Task: estimate the r2SCAN+U result for Ga3Pu(BO3)4 (C2).
Answer: total magnetic moment per atom 0.25 μ_B/atom

Task: estimate the r2SCAN result for Sc5CoAu4 (P4/mmm).
Answer: total magnetic moment per atom 0.00 μ_B/atom

Task: estimate the r2SCAN result for La2CrPdAs2O2 (P-4m2).
Answer: total magnetic moment per atom 0.00 μ_B/atom

Q: What does r2SCAN give for VMoPt14 (P4/mmm)?
A: The total magnetic moment per atom is 0.00 μ_B/atom.

Task: estimate the r2SCAN result for Ni2Sc5Sn (I4/mcm, #140).
Answer: total magnetic moment per atom 0.04 μ_B/atom

Task: estimate the r2SCAN result for TiFeAs (Pnma).
Answer: total magnetic moment per atom 0.00 μ_B/atom

Q: What does r2SCAN give for NiIr2Se4 (Fd-3m)?
A: The total magnetic moment per atom is 0.00 μ_B/atom.

Task: estimate the r2SCAN result for GdOSi (R-3m, #166).
Answer: total magnetic moment per atom 0.00 μ_B/atom

Q: What does r2SCAN give for MgHf2Co3 (P4/mmm)?
A: The total magnetic moment per atom is 0.00 μ_B/atom.

Task: estimate the r2SCAN result for Co3NiN (Pm-3m).
Answer: total magnetic moment per atom 1.14 μ_B/atom

Q: What does r2SCAN+rVV10 give for Cl8KOsTl2 (P2/m, #10)?
A: The total magnetic moment per atom is 0.00 μ_B/atom.

Task: estimate the r2SCAN result for Y2CoRh (Amm2).
Answer: total magnetic moment per atom 0.00 μ_B/atom

Task: estimate the r2SCAN+rVV10 result for Ce2K3PaTe6 (C2/m, #12).
Answer: total magnetic moment per atom 0.33 μ_B/atom

Task: estimate the r2SCAN result for BiHfTi (Pnma, #62).
Answer: total magnetic moment per atom 0.00 μ_B/atom

Q: What does r2SCAN+U+rVV10 give for AgCl6Cu2 (P-1, #2)?
A: The total magnetic moment per atom is 0.33 μ_B/atom.

Task: estimate the r2SCAN result for CoNiPt2 (Pmmm, #47).
Answer: total magnetic moment per atom 0.94 μ_B/atom

Task: estimate the r2SCAN result for Tl2NiPu3O12 (C2/m).
Answer: total magnetic moment per atom 0.33 μ_B/atom

Q: What does r2SCAN+U+rVV10 give for AgI4MnTl (I-4, #82)?
A: The total magnetic moment per atom is 0.00 μ_B/atom.

Task: estimate the r2SCAN+U result for MnO3V (Cmcm, #63).
Answer: total magnetic moment per atom 1.20 μ_B/atom

Task: estimate the r2SCAN result for NbMo2Fe9 (R-3m).
Answer: total magnetic moment per atom 1.78 μ_B/atom

Task: estimate the r2SCAN result for IrNi12Pt3 (P4/mmm, #123).
Answer: total magnetic moment per atom 0.75 μ_B/atom

Q: What does r2SCAN give for Li2AcNpF8 (I-4)?
A: The total magnetic moment per atom is 0.00 μ_B/atom.

Q: What does r2SCAN give for CoNiZn4 (Cmmm)?
A: The total magnetic moment per atom is 0.00 μ_B/atom.

Task: estimate the r2SCAN result for Ba5Sr6 (Immm).
Answer: total magnetic moment per atom 0.01 μ_B/atom

Task: estimate the r2SCAN+U+rVV10 result for Br6MnPdTl2 (C2/m, #12).
Answer: total magnetic moment per atom 0.00 μ_B/atom

Task: estimate the r2SCAN+U result for Fe2Na3O6Sb (C2/m, #12).
Answer: total magnetic moment per atom 0.00 μ_B/atom

Task: estimate the r2SCAN+rVV10 result for KMnSbSe3 (P21/m, #11).
Answer: total magnetic moment per atom 0.00 μ_B/atom

Task: estimate the r2SCAN result for L12 Pd3Au (Pm-3m).
Answer: total magnetic moment per atom 0.19 μ_B/atom

Q: What does r2SCAN give for Li4Pu3Se8U (R-3m, #166)?
A: The total magnetic moment per atom is 1.12 μ_B/atom.

Task: estimate the r2SCAN result for B2Mn2Y (I4/mmm, #139).
Answer: total magnetic moment per atom 0.00 μ_B/atom

Q: What does r2SCAN give for Fe5RhAl6 (Cmmm)?
A: The total magnetic moment per atom is 0.00 μ_B/atom.

Task: estimate the r2SCAN+rVV10 result for C22H36F8I2N2O2 (P-1).
Answer: total magnetic moment per atom 0.00 μ_B/atom